Task: estimate the v2-sregTM result for Ti8Ge [I4/mmm, tetragonal] (under uniaxial strain of +2% in the [110] direction).
Answer: density of states within about 0.2 eV of the Fermi level 1.236 states/eV per atom

Task: estimate the MACE-MPA-0 (machine-learned potential) result for Sc2TaFe2 [Cmmm, orthorhombic] (remark: without LO-TO splitting).
Answer: highest zone-center phonon 265 cm-1